Simulation summary

According to DFT-PBEsol, MnNiF$_{4}$ in #65 has a unit-cell edge length a of 6.672 Å, a lattice parameter b of 6.722 Å and a unit-cell edge length c of 3.147 Å.